DFT results

ordered In0.25Al0.75Sb in P3m1, +3% (11-20) biaxial strain by LDA -> calculated smallest valence-to-conduction band gap at the same k-point 0.332 eV